Simulation summary

Q: What does rev-vdW-DF2 give for CHOH coadsorbed with EtCp on Rh(211) (EtCp preadsorbed at 1.7 nm⁻²) (slab area 1.78 × 10⁻¹⁴ cm² per cell)?
A: The q_Bader(ads) is -0.15 e, the adsorption-induced work function shift Δφ is 0.05 eV and the highest-frequency harmonic mode of the adsorbate is 3184 cm^-1.

Task: estimate the r2SCAN+rVV10 result for PH₃ on bare Ge(111)-(2×2) featuring adatoms and rest atoms (0.60 intact molecules per nm²).
Answer: total Bader charge summed over the adsorbate atoms, net of nuclear charge 0.00 e and vacuum level shift upon adsorption -0.12 eV

Task: estimate the rev-vdW-DF2 result for CH₂CH₂I adsorbed on Ru(0001) already carrying 5.9 Cl adatoms per square nanometre (slab area 1.02 × 10⁻¹⁴ cm² per cell).
Answer: q_Bader(ads) 0.01 e, adsorption-induced work function shift Δφ -0.33 eV and highest-frequency harmonic mode of the adsorbate 3061 cm^-1

Task: estimate the rev-vdW-DF2 result for dmap adsorbed on Al-terminated NiAl(100) (dmap: 1-dimethylamino-2-propoxide).
Answer: q_Bader(ads) -1.11 e, adsorption-induced work function change at a coverage of one adsorbate per 1.0 nm² -1.36 eV and highest-frequency harmonic mode of the adsorbate 3019 cm^-1

Q: What does rev-vdW-DF2 give for adsorbed SiCl₄ on the silicon-terminated (111) surface of C54-phase TiSi₂ already bearing 10.3 chlorine adatoms per square nanometer (slab area 1.36 × 10⁻¹⁴ cm² per cell) (remark: the surface itself rearranges; the layer rearranges into a lower form than its reference; an adsorbed state may be short-lived; the layer has a lower arrangement that the search missed; may include a further rebuilding of the surface)?
A: The q_Bader(ads) is 0.00 e, the adsorption-induced work function shift Δφ is -0.05 eV and the highest-frequency harmonic mode of the adsorbate is 593 cm^-1.

Q: What does rev-vdW-DF2 give for Si₃H₈ adsorbed on Si-terminated IrSi(011) (axes b < a < c) precovered with 5.1 F per nm² (slab area 1.57 × 10⁻¹⁴ cm² per cell) (remark: an adsorbed state may be short-lived; it may split as it lands)?
A: The q_Bader(ads) is 0.30 e, the adsorption-induced work function shift Δφ is -0.76 eV and the highest-frequency harmonic mode of the adsorbate is 2202 cm^-1.

Q: What does rev-vdW-DF2 give for atomic Al adsorbed on Al/Ir-terminated IrAl(110) precovered with 9.8 Al per nm² (1.02 nm² cell) (remark: the search may have missed a lower arrangement of the layer)?
A: The q_Bader(ads) is -0.05 e, the adsorption-induced work function shift Δφ is 0.12 eV and the highest-frequency harmonic mode of the adsorbate is 253 cm^-1.

Task: estimate the rev-vdW-DF2 result for CHC adsorbed on Sc/Si-terminated ScSi(010) (axes c < a < b).
Answer: q_Bader(ads) -1.96 e, adsorption-induced work function change at a coverage of one adsorbate per 1.16 nm² 0.30 eV and highest-frequency harmonic mode of the adsorbate 2909 cm^-1